{"compound": "rock-salt HgO", "space_group": "Fm-3m", "system": "at 8 GPa", "method": "AM05", "D(E) averaged from about 0.2 eV below to about 0.2 eV above E_F [states/eV per atom]": 0.367, "mean Fermi velocity ⟨v_F⟩ [10⁵ m/s]": 3.441}
{"compound": "sodium gallium telluride NaGaTe2", "space_group": "R-3m", "method": "r2SCAN", "calculated bandgap energy [eV]": 0.00}
{"compound": "Mg2Au2Ga intermetallic", "space_group": "Immm", "system": "(010) biaxial strain, ε = +3%", "method": "r2SCAN+D4", "calculated bandgap energy [eV]": 0.00}
{"compound": "PtCu6 intermetallic", "space_group": "R-3", "system": "with the lattice vectors of NiCu6", "method": "EAM (force field)", "bulk modulus K [GPa]": 141}